Relaxed structures from a DFT study of Ti on In's site at the In core of the 30° Shockley partial in InP (F-43m)

They can include metastable forms and reference structures, such as a clean host or a free molecule. Learned potentials proposed many of the starting structures, and made any amorphous part.

The defect in the dipole's cell (In287P288Ti, net moment 1 μB), relaxed in r2SCAN:
576
Lattice="22.3452 -20.4671 0.9988 21.172 20.4671 -0.9253 0 0 16.707" pbc="T T T"
P 13.005 9.794 -0.403
In 27.552 7.212 -0.262
P 27.515 9.769 -0.26
In 15.434 10.634 -0.273
In 29.909 10.64 -0.346
P 17.895 6.39 -0.225
P 25.143 6.373 -0.197
In 20.315 7.228 -0.191
P 20.285 9.783 -0.207
In 22.699 10.628 -0.204
P 15.466 13.195 -0.248
P 22.7 13.185 -0.164
In 17.89 14.044 -0.172
In 25.106 14.034 -0.2
In 25.222 3.817 -0.135
P 17.964 16.602 -0.079
P 25.132 16.59 -0.116
In 20.388 17.47 -0.058
In 15.861 0.443 0.037
In 22.95 0.415 0.031
P 13.523 -0.479 0.141
In 20.706 -2.983 0.175
In 13.549 -3.035 0.294
In 28.018 -2.953 0.252
P 30.529 -7.226 0.397
P 32.969 -3.733 0.386
In 11.178 -6.57 0.483
In 32.946 -6.313 0.49
P 11.227 -4.054 0.494
P 8.738 -7.285 0.618
In 6.348 -3.006 0.738
In 35.411 -2.925 0.849
P 6.396 -0.441 0.873
In 4.061 0.469 0.993
P 42.96 -0.439 1.098
In 40.564 0.424 1.163
P 4.408 3.004 1.245
P 35.581 -0.388 1.26
In 6.859 3.835 1.306
P 6.922 6.391 1.422
In 35.915 3.881 1.508
P 9.977 -0.639 1.632
P 35.964 6.433 1.551
In 9.36 7.208 1.619
P 11.894 2.924 1.72
P 33.508 3.122 1.675
In 31.145 7.278 1.69
P 31.129 9.825 1.724
In 11.795 10.676 1.668
In 14.304 3.829 1.847
P 14.245 6.386 1.766
P 28.769 6.357 1.811
P 16.653 9.789 1.826
In 26.313 10.622 1.835
P 31.156 -0.489 1.946
In 28.843 3.789 1.856
P 21.525 6.377 1.904
In 16.67 7.231 1.854
In 23.937 7.222 1.891
P 23.904 9.779 1.881
In 19.075 10.634 1.881
P 19.092 13.192 1.919
P 26.306 13.179 1.873
In 21.507 14.045 1.934
P 19.184 2.976 1.956
P 26.432 2.964 1.954
In 21.598 3.822 1.971
P 21.567 16.603 2.027
In 23.978 17.468 1.999
P 24.185 -0.441 2.114
In 12.245 0.413 2.143
In 19.351 0.427 2.137
In 26.59 0.409 2.068
In 21.935 -16.619 2.247
P 16.948 -0.426 2.187
P 19.529 -17.483 2.293
P 22.005 -14.061 2.334
In 24.42 -13.21 2.341
In 21.997 -6.391 2.342
P 21.932 -3.836 2.267
In 17.103 -2.98 2.301
In 24.346 -2.992 2.277
In 33.432 0.645 2.285
In 17.196 -13.195 2.393
P 24.444 -10.651 2.373
P 17.2 -10.64 2.424
In 19.609 -9.794 2.375
In 26.865 -9.807 2.42
P 19.584 -7.237 2.359
P 26.855 -7.249 2.391
In 14.752 -6.406 2.447
P 14.709 -3.848 2.409
P 29.233 -3.847 2.373
In 31.654 -2.961 2.427
In 29.278 -6.4 2.467
In 9.963 -3.105 2.477
P 31.727 -10.684 2.565
In 12.373 -9.824 2.562
P 12.357 -7.273 2.607
P 34.161 -7.216 2.605
In 7.534 -6.439 2.714
In 36.596 -6.396 2.828
P 7.56 -3.886 2.775
In 7.827 0.43 2.804
P 36.656 -3.836 2.917
In 39.103 -3.006 3.015
P 2.974 -0.439 3.1
P 39.351 -0.455 3.227
In 0.585 0.435 3.159
In 36.957 0.379 3.322
P 8.137 2.931 3.378
P 37.094 2.96 3.559
In 10.594 3.728 3.748
P 10.585 6.311 3.731
In 34.771 7.266 3.657
In 32.371 3.984 3.791
P 32.342 6.512 3.786
In 13.001 7.217 3.837
P 13.005 9.79 3.777
In 29.926 10.652 3.825
In 27.562 7.219 3.902
P 27.527 9.779 3.909
In 15.431 10.64 3.904
P 15.454 13.203 3.93
P 15.527 2.972 3.973
P 30.031 2.958 3.956
In 17.955 3.818 4.03
In 25.223 3.819 4.033
P 17.888 6.376 3.954
P 25.153 6.376 3.975
In 20.308 7.223 3.988
P 20.286 9.781 3.97
In 22.701 10.632 3.973
P 22.715 13.193 4.011
In 17.88 14.044 4.009
In 25.125 14.049 3.976
In 30.101 0.38 4.12
P 22.818 2.97 4.065
P 17.943 16.602 4.11
P 25.192 16.612 4.059
In 20.363 17.465 4.124
P 27.715 -0.461 4.212
P 20.586 -0.437 4.211
In 15.662 0.427 4.239
In 22.982 0.419 4.193
P 23.131 -17.474 4.334
In 25.551 -16.612 4.34
In 20.722 -2.989 4.35
In 18.314 -16.628 4.388
P 25.628 -14.055 4.434
In 20.794 -13.21 4.427
P 23.206 -7.245 4.439
In 18.378 -6.394 4.45
P 18.319 -3.84 4.382
P 25.561 -3.85 4.387
In 27.981 -3.001 4.431
P 13.222 -0.435 4.369
P 18.386 -14.066 4.468
In 28.053 -13.209 4.502
P 20.811 -10.65 4.462
P 28.09 -10.647 4.52
In 16 -9.8 4.524
In 23.225 -9.802 4.458
P 15.975 -7.248 4.518
In 25.626 -6.404 4.468
In 13.477 -2.986 4.476
P 13.601 -10.657 4.618
In 30.518 -9.798 4.634
P 30.532 -7.226 4.576
P 32.991 -3.738 4.563
In 11.115 -6.362 4.669
In 32.952 -6.32 4.668
P 11.059 -3.77 4.688
P 8.733 -7.261 4.793
In 6.435 -3 4.906
In 35.456 -2.969 5.018
P 6.739 -0.44 4.997
In 4.294 0.427 5.136
In 33.558 0.64 5.108
P 42.874 -0.441 5.286
In 40.481 0.429 5.36
P 4.446 2.982 5.411
P 35.814 -0.463 5.455
In 6.884 3.818 5.463
P 6.933 6.38 5.586
In 35.947 3.891 5.665
P 35.974 6.44 5.733
P 33.56 3.092 5.84
In 9.364 7.207 5.789
In 11.795 10.676 5.846
P 11.843 2.888 5.928
P 14.23 6.364 5.95
In 31.139 7.293 5.894
P 31.128 9.837 5.907
In 14.275 3.798 6.037
In 28.812 3.827 6.022
P 28.757 6.386 5.993
In 16.658 7.219 6.029
P 16.648 9.78 5.999
In 26.314 10.613 6.007
P 19.193 2.976 6.13
P 26.416 2.968 6.131
In 21.606 3.82 6.146
P 21.529 6.375 6.079
In 23.941 7.219 6.063
P 23.904 9.775 6.056
In 19.071 10.628 6.056
P 19.093 13.187 6.091
P 26.301 13.17 6.053
In 21.508 14.044 6.105
P 31.456 -0.393 6.187
P 21.573 16.603 6.191
In 23.983 17.477 6.156
P 16.971 -0.435 6.284
P 24.143 -0.447 6.312
In 19.367 0.425 6.273
In 26.531 0.415 6.284
In 21.919 -16.616 6.426
P 19.509 -17.48 6.468
P 21.998 -14.058 6.51
In 24.412 -13.2 6.519
P 24.444 -10.643 6.549
P 19.58 -7.238 6.544
In 21.992 -6.395 6.524
P 14.711 -3.857 6.535
P 21.924 -3.84 6.454
P 29.256 -3.82 6.542
In 17.103 -2.988 6.457
In 24.336 -2.997 6.46
In 17.204 -13.191 6.57
P 17.201 -10.637 6.609
In 19.609 -9.794 6.556
In 26.867 -9.798 6.6
P 26.864 -7.238 6.567
In 14.759 -6.412 6.604
In 29.289 -6.382 6.644
In 31.677 -2.916 6.586
In 12.107 0.404 6.566
P 31.729 -10.685 6.741
In 12.375 -9.827 6.699
P 12.36 -7.277 6.697
P 34.16 -7.218 6.787
In 7.528 -6.454 6.902
In 9.928 -3.102 6.917
In 36.594 -6.398 7.019
P 7.529 -3.906 6.997
P 36.645 -3.84 7.127
In 39.084 -2.991 7.205
P 3.003 -0.427 7.187
In 7.684 0.448 7.23
In 0.605 0.436 7.273
P 39.296 -0.438 7.45
In 36.902 0.457 7.584
P 8.092 2.967 7.581
P 9.934 -0.628 7.742
P 37.095 3.01 7.75
In 34.76 7.279 7.834
In 10.562 3.747 7.944
In 32.364 3.893 7.939
P 10.576 6.326 7.911
P 32.354 6.449 7.951
In 12.996 7.222 8.016
P 13.004 9.796 7.956
In 29.909 10.64 8.008
P 15.558 2.977 8.146
P 29.996 2.999 8.122
P 17.896 6.389 8.129
In 27.549 7.217 8.09
P 20.286 9.783 8.147
P 27.514 9.773 8.091
In 15.434 10.635 8.081
In 22.7 10.627 8.149
P 15.464 13.196 8.107
In 30.17 0.453 8.221
P 22.812 2.967 8.248
In 17.972 3.837 8.201
In 25.219 3.817 8.22
P 25.143 6.372 8.156
In 20.317 7.227 8.163
P 22.7 13.184 8.189
In 17.889 14.045 8.182
In 25.107 14.032 8.151
P 25.131 16.589 8.237
P 17.962 16.603 8.275
In 20.386 17.47 8.296
P 20.536 -0.433 8.4
P 27.78 -0.436 8.354
In 15.865 0.444 8.393
In 22.941 0.414 8.389
P 23.137 -17.475 8.498
In 25.56 -16.614 8.498
In 20.703 -2.985 8.529
P 13.526 -0.479 8.496
In 18.326 -16.619 8.575
P 18.391 -14.058 8.649
P 25.631 -14.057 8.599
In 20.798 -13.205 8.608
P 20.818 -10.647 8.64
In 23.231 -9.798 8.637
P 23.215 -7.241 8.615
In 18.363 -6.39 8.63
In 25.633 -6.395 8.643
P 18.295 -3.832 8.562
P 25.576 -3.839 8.56
In 13.551 -3.035 8.648
In 27.996 -2.98 8.599
In 28.06 -13.221 8.669
P 28.091 -10.656 8.694
In 15.985 -9.796 8.702
P 15.955 -7.238 8.7
P 32.972 -3.738 8.738
P 13.574 -10.631 8.796
In 30.517 -9.8 8.81
P 30.528 -7.228 8.753
In 11.178 -6.569 8.836
In 32.947 -6.318 8.847
P 11.229 -4.052 8.848
P 8.738 -7.284 8.971
In 6.347 -3.007 9.091
In 35.415 -2.925 9.203
P 6.394 -0.443 9.225
In 4.059 0.47 9.346
P 42.957 -0.438 9.449
In 40.56 0.425 9.511
P 35.616 -0.391 9.622
P 4.408 3.004 9.599
In 6.859 3.835 9.66
P 6.922 6.392 9.777
In 35.925 3.887 9.864
P 35.969 6.438 9.906
P 9.977 -0.637 9.986
P 33.521 3.126 10.033
In 9.36 7.21 9.974
In 31.148 7.282 10.047
In 11.792 10.684 10.026
P 11.894 2.923 10.074
P 14.245 6.386 10.121
P 31.132 9.83 10.078
In 14.304 3.829 10.201
In 28.826 3.827 10.236
P 28.763 6.387 10.173
In 16.671 7.231 10.207
In 23.939 7.221 10.246
P 16.654 9.789 10.179
P 23.905 9.778 10.235
In 19.075 10.634 10.234
In 26.313 10.624 10.188
P 26.306 13.181 10.226
P 31.258 -0.446 10.347
P 19.187 2.976 10.312
P 26.428 2.969 10.312
In 21.601 3.821 10.327
P 21.526 6.376 10.259
P 19.092 13.193 10.273
In 21.507 14.045 10.287
In 26.581 0.416 10.44
P 21.566 16.603 10.38
In 23.977 17.468 10.352
P 16.954 -0.425 10.544
P 24.18 -0.441 10.474
In 12.246 0.411 10.498
In 19.357 0.427 10.499
P 19.528 -17.482 10.644
In 21.935 -16.619 10.6
P 21.931 -3.836 10.622
In 24.345 -2.992 10.633
P 22.005 -14.061 10.687
In 17.2 -13.192 10.747
In 24.42 -13.209 10.695
P 24.445 -10.65 10.727
In 19.61 -9.793 10.729
P 19.584 -7.236 10.713
P 26.856 -7.246 10.744
In 21.996 -6.391 10.696
P 29.232 -3.836 10.72
In 17.105 -2.979 10.656
In 33.508 0.662 10.681
P 17.202 -10.638 10.778
In 26.865 -9.805 10.774
In 14.754 -6.404 10.801
In 29.278 -6.392 10.821
P 14.711 -3.847 10.763
In 9.964 -3.103 10.83
In 31.649 -2.942 10.762
P 31.727 -10.681 10.92
In 12.376 -9.821 10.916
P 12.358 -7.27 10.961
P 34.157 -7.205 10.969
In 7.534 -6.437 11.068
P 7.561 -3.885 11.129
In 36.596 -6.395 11.184
In 7.825 0.431 11.156
P 36.654 -3.836 11.275
In 39.102 -3.006 11.37
P 2.973 -0.439 11.452
In 0.582 0.436 11.511
P 39.369 -0.457 11.584
In 36.979 0.379 11.691
P 8.136 2.931 11.731
P 37.1 2.962 11.915
In 34.775 7.269 12.012
In 10.593 3.727 12.101
P 10.585 6.312 12.084
P 32.346 6.515 12.14
P 13.005 9.792 12.131
In 32.38 3.986 12.151
In 13.001 7.218 12.191
In 29.927 10.655 12.179
P 15.527 2.972 12.327
P 30.034 2.978 12.312
P 17.889 6.376 12.307
P 25.154 6.377 12.331
In 20.309 7.223 12.341
In 27.559 7.232 12.265
P 20.287 9.782 12.323
P 27.526 9.79 12.268
In 15.431 10.641 12.258
In 22.702 10.633 12.326
P 15.454 13.204 12.285
In 25.125 14.05 12.329
P 22.821 2.97 12.423
In 17.955 3.819 12.384
In 25.225 3.82 12.396
P 22.715 13.193 12.364
In 17.88 14.044 12.363
P 25.192 16.613 12.412
In 30.132 0.402 12.487
P 17.942 16.601 12.465
In 20.363 17.465 12.478
P 20.601 -0.433 12.573
P 27.743 -0.447 12.565
In 15.663 0.427 12.593
In 23.001 0.42 12.565
P 23.13 -17.473 12.687
In 18.318 -16.627 12.743
In 25.55 -16.61 12.693
P 18.323 -3.837 12.737
P 25.569 -3.842 12.74
In 20.727 -2.986 12.707
P 13.224 -0.435 12.723
P 18.389 -14.064 12.823
P 25.629 -14.053 12.788
In 20.797 -13.207 12.781
P 20.814 -10.647 12.816
In 23.228 -9.798 12.812
P 23.21 -7.24 12.793
In 18.381 -6.392 12.805
In 25.63 -6.398 12.821
In 13.478 -2.987 12.83
In 27.989 -2.988 12.785
In 28.053 -13.205 12.856
P 28.092 -10.642 12.874
In 16.003 -9.798 12.878
P 15.978 -7.245 12.872
P 30.533 -7.216 12.929
P 32.975 -3.698 12.926
P 13.604 -10.654 12.972
In 30.519 -9.79 12.988
In 11.115 -6.361 13.022
In 32.946 -6.289 13.028
P 11.06 -3.768 13.041
P 8.734 -7.258 13.147
In 6.435 -2.999 13.259
In 35.454 -2.964 13.376
P 6.739 -0.438 13.35
In 4.293 0.428 13.487
In 33.589 0.643 13.482
P 42.88 -0.442 13.642
In 40.489 0.429 13.721
P 35.844 -0.467 13.824
P 4.446 2.983 13.764
In 6.883 3.819 13.816
P 6.933 6.382 13.938
In 35.951 3.894 14.022
P 35.979 6.444 14.088
In 9.364 7.209 14.142
P 33.567 3.101 14.203
In 31.141 7.298 14.246
In 11.794 10.682 14.197
P 11.842 2.888 14.281
P 14.23 6.363 14.301
P 28.76 6.389 14.348
P 31.129 9.841 14.261
In 14.274 3.798 14.389
In 28.827 3.83 14.393
P 21.528 6.377 14.433
In 16.658 7.219 14.382
In 23.94 7.22 14.419
P 16.649 9.78 14.352
P 23.903 9.776 14.411
In 19.072 10.628 14.409
In 26.312 10.617 14.366
P 19.095 13.187 14.444
P 26.3 13.172 14.409
P 19.192 2.977 14.484
P 26.427 2.972 14.489
In 21.606 3.822 14.501
In 21.509 14.044 14.458
P 21.574 16.603 14.544
In 23.984 17.477 14.509
P 16.972 -0.435 14.638
P 31.461 -0.298 14.611
In 19.368 0.427 14.628
P 24.194 -0.435 14.679
In 26.598 0.422 14.666
P 19.511 -17.479 14.824
In 21.921 -16.614 14.78
P 21.936 -3.832 14.809
In 17.104 -2.987 14.811
In 24.351 -2.988 14.818
P 22.001 -14.056 14.865
In 17.208 -13.188 14.924
In 24.414 -13.196 14.873
P 24.448 -10.638 14.903
In 19.613 -9.789 14.91
P 19.586 -7.233 14.898
P 26.871 -7.229 14.921
In 21.998 -6.388 14.878
P 14.711 -3.856 14.889
P 29.266 -3.802 14.896
In 12.103 0.403 14.918
P 17.205 -10.633 14.963
In 26.87 -9.791 14.954
P 12.361 -7.277 15.05
In 14.759 -6.411 14.958
In 29.294 -6.365 14.997
In 31.674 -2.85 14.96
P 31.729 -10.683 15.093
In 12.376 -9.826 15.052
P 34.158 -7.21 15.136
In 7.528 -6.453 15.256
P 7.528 -3.905 15.35
In 9.927 -3.104 15.27
In 36.593 -6.397 15.373
P 36.643 -3.841 15.482
P 3.006 -0.427 15.541
In 39.083 -2.992 15.559
In 0.608 0.436 15.629
In 7.682 0.45 15.584
P 39.305 -0.439 15.811
P 8.091 2.968 15.933
In 36.91 0.454 15.951
P 9.932 -0.63 16.096
P 37.097 3.008 16.108
In 34.756 7.273 16.186
In 10.562 3.746 16.297
In 32.342 3.885 16.289
P 10.576 6.325 16.263
P 32.348 6.444 16.303
In 12.997 7.221 16.367
P 30.005 2.891 16.455
P 15.556 2.977 16.499
Ti 30.233 0.435 16.603
P 22.814 2.968 16.601
In 17.97 3.838 16.554
P 27.913 -0.392 16.736
P 20.543 -0.431 16.751
P 23.138 -17.474 16.852
In 18.328 -16.618 16.931
In 25.56 -16.614 16.851
P 18.297 -3.831 16.915
P 25.596 -3.824 16.917
P 18.393 -14.057 17.003
P 25.632 -14.056 16.953
In 20.8 -13.203 16.962
In 28.06 -13.22 17.022
P 28.092 -10.654 17.047
P 20.821 -10.643 16.993
In 23.235 -9.792 16.991
P 23.223 -7.233 16.969
In 18.364 -6.389 16.983
In 25.642 -6.383 16.997
P 13.573 -10.635 17.149
In 15.983 -9.797 17.056
P 15.956 -7.239 17.053
In 30.518 -9.799 17.162
